Formula; System; Theory; Remark; Result
substitutional gallium on an titanium site in a-Ti38B25N37; mean over sites; r²SCAN; a learned potential made the glass; "Bader charge of Ga 1.12 e; Bader volume of Ga 11.3 Å³; magnetic moment of Ga 0 μB; distance from Ga to its nearest atom 1.99 Å"
clean β-Ga2O3(010) slab; "surface Ga atom (bonded to 3 O, and to Cl of the adsorbate; 0.1 Å below the adsorbate-free surface's top heavy atom; one of 2 alike) beside the adsorbed product of the step TiCl4 → TiCl3* + Cl*, coverage 0.73 per nm²"; r²SCAN on r²SCAN+rVV10 geometries; "the surface is metastable, as it has a lower form; the product may have lower forms"; "Bader charge of Ga (ground state) 1.83 e; Bader charge of Ga (with the core hole, counting its charge) 2.17 e; range of the initial-state Ga 2p3/2 shifts over the like atoms (highest less lowest) 0.37 eV"